When RaLaCo2O5 (space group #12) is calculated with r2SCAN+U, the density is 7.39 g/cm³ and the SOC-corrected formation energy is -2.322 eV atom⁻¹.
We ran r2SCAN+rVV10 on Na4HgI4 (space group I4/m) and found that its mean atoms-in-molecules (AIM) basin volume for Na is 10.2 Å3, its mean atoms-in-molecules (AIM) basin volume for Hg is 50.8 Å3 and its mean atoms-in-molecules (AIM) basin volume for I is 57.1 Å3.
When YAl3N4 (space group #8) is calculated with r2SCAN shifted to the HSE06 gap, the index of refraction at 18° to the a-axis for a wavelength of 589 nm is 2.20, the refractive index along the b axis at 589 nm is 2.25 and the index of refraction at 589 nm for light polarized 46° from the c-axis is 2.28.
We ran r²SCAN on Sc2CoNi (space group #123) and found that its DOS at the Fermi level is 0.40 per eV per atom.
When Rb3K3MgI8 (space group #166) is calculated with r2SCAN+rVV10, the formation energy per atom is -1.58 eV atom⁻¹.
We ran r2SCAN+rVV10 on C12H14N2OS (space group #2) and found that its effective electron mass at 18° to the [110] direction is 7.1 m0, its effective electron mass at 19° to the [1−1−1] direction is 13 m0 and its effective electron mass at 10° to the [101] direction is 19 m0.
When Sc2PtAl3 (space group #166) is calculated with r²SCAN, the Im ε_inter at ħω = 3 eV is 8.7 and the Im ε_inter at ħω = 5 eV is 13.
We ran r²SCAN on Ti4CrAu3 (space group #123) and found that its Fermi-level density of states g(EF) in the presence of SOC is 0.68 per eV per atom.
We ran r2SCAN+rVV10 on Ga2S3 (space group #109) and found that its mean atoms-in-molecules (AIM) basin volume for Ga is 12.5 Å3 and its mean atoms-in-molecules (AIM) basin volume for S is 31.4 Å3.
When YAu2Al5 (space group #71) is calculated with r²SCAN, the computed bandgap is 0.00 eV.
When NaPF6·H2O (space group #52) is calculated with r²SCAN, the O quadrupolar coupling constant CQ (absolute value) is 9.40 MHz and the O NQR frequency ν_NQR (highest line) is 2.57 MHz.
When BaNiGa6 (space group #123) is calculated with r²SCAN, the Im ε_inter at ħω = 0.5 eV is 66, the Im ε_inter at ħω = 0.75 eV is 55, the Im ε_inter at ħω = 1 eV is 35, the Im ε_inter at ħω = 1.25 eV is 25, the Im ε_inter at ħω = 1.5 eV is 18 and the Im ε_inter at ħω = 2 eV is 19.
We ran r2SCAN+U on Ca(VO)2(PO4)2·4H2O (space group #1) and found that its electron effective mass at 5° from the b axis is 8.4 m0 and its effective electron mass at 5° to the a direction is 10 m0.
We ran r2SCAN shifted to the HSE06 gap on BaScReO6 (space group P312) and found that its index of refraction at 589 nm for light polarized perpendicular to the c-axis is 2.19 and its real part of the refractive index for E ∥ c at 589 nm is 2.14.
We ran HSE06 on KLiReBr6 (space group P-31c) and found that its computed bandgap is 2.87 eV.
We ran r²SCAN on TiNbNi2 (space group P4/mmm) and found that its formation energy per atom is -0.24 eV atom⁻¹.